First-principles data

With ωB97X-D3(BJ), we obtain for the gas-phase oxidative addition RhCp(CO) + HI → RhHCpI(CO) a Hirshfeld charge of the rhodium atom in the product of 0.28 e.

With binary-encounter-Bethe (BEB) theory on Hartree-Fock orbitals with an ωB97M-V threshold, we obtain for gaseous BCl2(OSiMe3) (name: dichloro(trimethylsiloxy)borane) (remark: not checked against measurements) a Maxwellian EII rate coefficient at kT_e = 2 eV of 2.7e-16 m³/s, a Maxwellian EII rate coefficient at kT_e = 3 eV of 2.8e-15 m³/s, a Maxwellian EII rate coefficient at kT_e = 5 eV of 2.2e-14 m³/s and a Maxwellian EII rate coefficient at kT_e = 10 eV of 1.3e-13 m³/s.

Calculations on HfCl4 adsorbed on a full inhibitor layer of 1,2,4-triazole (bound by triazole + OH* → C2H2N3* + H2O; 3.4 per nm²), less one molecule per cell, on amorphous SiO2 film surface with an areal OH density of 4.1/nm² (1.45 nm² cell) with r2SCAN+rVV10 (remark: one patch of a glass that a learned potential made; the slab has a lower form) yield a closest Hf···N contact, Hf of the molecule to N of an inhibitor of 2.40 Å, a Hf height of the precursor above the pristine layer's top heavy atom of 0.5 Å and a net molecular charge in the adsorbed state (Bader partitioning) of -0.11 e.

Calculations on a Zn atom (bonded to 4 O; 3.44 Å from the defect) at an O vacancy (charge 0; the missing O was bonded to 1 Ga and 3 Zn; nearest metals Ga at 1.6 Å, Zn at 1.6 Å, Zn at 1.9 Å, Zn at 2.5 Å and Zn at 3.3 Å) in amorphous oxide with a metal composition of In:Ga:Zn = 1:3:6 with HSE06 on r2SCAN geometries (remark: such values missed their lab check; a learned potential made the glass) yield a ⁶⁷Zn C_Q of 47.9 MHz.

Calculations on gaseous Sb(OH)3⁺ (doublet, cation of: trihydroxoantimony) with ωB97X-D3(BJ) yield a stockholder (Hirshfeld) charge on Sb of 0.99 e, a charge on each hydroxyl ligand (Hirshfeld) of 0.00 e, a net Hirshfeld spin population at the Sb site of 0.43 and a sum of the O and H Hirshfeld spin populations in each hydroxo ligand of 0.19.

With ωB97M-V//ωB97X-D3(BJ), we obtain for the gas-phase dissociative electron attachment e⁻ + Ti(vinyl)4 → Ti(vinyl)3 + C2H3⁻ (remark: not checked against measurements) a thermochemical threshold Eth(0 K) of 1.81 eV.

With r2SCAN+rVV10, we obtain for a t-HfO2 (100) slab in vacuum (P42/nmc, 8 cation layers) (indexed on a 3.6 × 3.6 × 5.2 Å cell, at -3% biaxial strain, bare) (remark: not checked against measurements; the film left that phase as it relaxed, and what it became depends on the search) a mean Bader charge of the cations in cation layer 1, counted inward from the surface and averaged over the two faces of 2.60 e, a mean Bader charge of the cations in cation layer 2, counted inward from the surface and averaged over the two faces of 2.65 e, a mean Bader charge of the cations in cation layer 3, counted inward from the surface and averaged over the two faces of 2.66 e and a mean Bader charge of the cations in cation layer 4, counted inward from the surface and averaged over the two faces of 2.66 e.

Calculations on the elementary step CH3CH(CH3)NCHCNCH(CH3)CH3* + * → CH3CH(CH3)NCHC* + CH3CH(CH3)N* on Si-terminated CoSi2(111) with rev-vdW-DF2 yield a N–C distance in the transition state, breaking bond of 2.16 Å, a magnitude of the TS imaginary frequency with the slab atoms held fixed of 262 cm⁻¹, a total net Bader charge of the adsorbed species in the TS geometry of -2.11 e and a ZPE correction to Ea,fwd of -0.08 eV.